DFT (r2SCAN) predicts that Ag14AuAs in Amm2 has a V_zz(As) of 6.50 ×10²¹ V/m², an EFG asymmetry parameter η at the As site of 0.22, a magnitude of the As quadrupole coupling constant of 48.8 MHz and a max. NQR freq. (As) of 24.6 MHz. DFT (r2SCAN) predicts that VRh3Zn2 in P4/mmm has a net magnetization of 0.00 Bohr magnetons per atom. r2SCAN+rVV10 predicts that SrPb2Sn3Te6 in C2/m has a ΔE_f of -0.62 eV atom⁻¹. r2SCAN+rVV10 gives K3Pr2HoSe6 in C2/m a volume of 30.0 Å³ per atom.